- Bi4As3Se in Pm: r2SCAN+rVV10 lowest plasmon 15.61 eV, width of hyperbolic range 0.00 eV